SOGGA predicts that tetragonal Ti4Ag3AuZn8 in I4/mmm (remark: doubtful: it includes the strain energy of another functional's geometry) has an energy of mixing from TiAuZn2 and TiAgZn2 in the P4/mmm structure of 8.559 meV/atom.